Crystal, Space group, Case, Functional, ΔE_sub [eV]
SiP2O7, P21/c, "In substituting for Si, 1 in 4", SevenNet-l3i5 (machine-learned potential), 4.47